Simulation summary

When the interface of β-Al$_{0.25}$In$_{0.25}$Ga$_{1.5}$O$_3$ with β-(Al$_{0.75}$In$_{0.25}$)$_2$O$_3$ on a (010) β-Al$_{0.75}$In$_{0.5}$Ga$_{0.75}$O$_3$ substrate is calculated with a dielectric-dependent hybrid with spin–orbit coupling (remark: this method failed a lab check: barrier for holes), the E$_v$(β-Al0.25In0.25Ga1.5O3) - E$_v$(β-(Al0.75In0.25)2O3) is 0.254 eV.
When the interface of β-(Al0.25Ga0.75)2O3 with β-AlGaO3 on a (010) β-(Al0.25Ga0.75)2O3 substrate is calculated with a dielectric-dependent hybrid with spin–orbit coupling (remark: this method failed a lab check: barrier for holes), the E$_v$(β-(Al0.25Ga0.75)2O3) - E$_v$(β-AlGaO3) is 0.0611 eV.
When the interface of AlGaN (81.25% Al) with InGaN (12.5% In) on a (0001) GaN substrate is calculated with HSE06 with spin–orbit coupling (remark: this method failed a lab check: barrier for holes), the E$_v$(Al$_{0.8125}$Ga$_{0.1875}$N) - E$_v$(In$_{0.125}$Ga$_{0.875}$N) is -0.563 eV.
We ran HSE06 with spin–orbit coupling on the interface of ZnO with MgZnO (37.5% Mg) on a (0001) Al$_{0.5}$Ga$_{0.5}$N substrate (remark: this method failed a lab check: barrier for holes) and found that its E$_v$(ZnO) - E$_v$(Mg$_{0.375}$Zn$_{0.625}$O) is 0.363 eV.
When the interface of In$_{0.75}$Ga$_{0.25}$As$_{0.5625}$P$_{0.4375}$ with In$_{0.5}$Al$_{0.5}$As$_{0.3125}$P$_{0.6875}$ on a (001) InP substrate is calculated with HSE06 with spin–orbit coupling, the E$_v$(In$_{0.75}$Ga$_{0.25}$As$_{0.5625}$P$_{0.4375}$) - E$_v$(In$_{0.5}$Al$_{0.5}$As$_{0.3125}$P$_{0.6875}$) is 0.275 eV and the calculated E$_g$(In$_{0.75}$Ga$_{0.25}$As$_{0.5625}$P$_{0.4375}$) is 0.894 eV.
When Al0.1875Ga0.8125N/Al0.75Ga0.25N on In0.0625Ga0.9375N(0001) is calculated with HSE06 with spin–orbit coupling (remark: this method failed a lab check: barrier for holes), the E$_v$(Al$_{0.1875}$Ga$_{0.8125}$N) - E$_v$(Al$_{0.75}$Ga$_{0.25}$N) is 0.258 eV.
When the interface of PbTiO$_3$ with YScO$_3$ on a (001) SrTiO$_3$ substrate is calculated with a dielectric-dependent hybrid with spin–orbit coupling, the E$_v$(PbTiO$_3$) - E$_v$(YScO$_3$) is 1.17 eV, the calculated E$_g$(PbTiO$_3$) is 2.41 eV and the calculated E$_g$(YScO$_3$) is 6.84 eV.
When ZnS0.1875Te0.8125/InP on InP(110) is calculated with HSE06 with spin–orbit coupling, the E$_v$(ZnS$_{0.1875}$Te$_{0.8125}$) - E$_v$(InP) is 0.296 eV, the calculated E$_g$(ZnS$_{0.1875}$Te$_{0.8125}$) is 1.88 eV and the calculated E$_g$(InP) is 1.38 eV.
When β-Al0.5In0.25Ga1.25O3/β-Al1.5In0.25Ga0.25O3 on β-Ga2O3(−201) is calculated with a dielectric-dependent hybrid with spin–orbit coupling (remark: this method failed a lab check: barrier for holes), the E$_v$(β-Al$_{0.5}$In$_{0.25}$Ga$_{1.25}$O$_3$) - E$_v$(β-Al$_{1.5}$In$_{0.25}$Ga$_{0.25}$O$_3$) is 0.343 eV.
We ran HSE06 with spin–orbit coupling on GaP0.3125Sb0.6875/In0.0625Al0.9375P on In0.081Ga0.919As(110) and found that its E$_v$(GaP$_{0.3125}$Sb$_{0.6875}$) - E$_v$(In$_{0.0625}$Al$_{0.9375}$P) is 1.62 eV and its calculated E$_g$(In$_{0.0625}$Al$_{0.9375}$P) is 2.01 eV.
We ran HSE06 with spin–orbit coupling on the interface of GaN with AlGaN (37.5% Al) on a (0001) AlN substrate (remark: this method failed a lab check: barrier for holes) and found that its E$_v$(GaN) - E$_v$(Al$_{0.375}$Ga$_{0.625}$N) is 0.356 eV.
When ZnSe/AlAs0.125P0.875 on GaAs0.34P0.66(110) is calculated with HSE06 with spin–orbit coupling, the E$_v$(ZnSe) - E$_v$(AlAs$_{0.125}$P$_{0.875}$) is 0.0864 eV, the calculated E$_g$(ZnSe) is 2.33 eV and the calculated E$_g$(AlAs$_{0.125}$P$_{0.875}$) is 2.16 eV.